First-principles data

CdSnBi2 [#225] by DFT (r2SCAN) -> lattice parameter a 7.715 Å, ρ 9.390 g cm⁻³, mean NN distance 3.341 Å
Y2TeO6 [#121] by revTPSS -> computed smallest direct gap 2.483 eV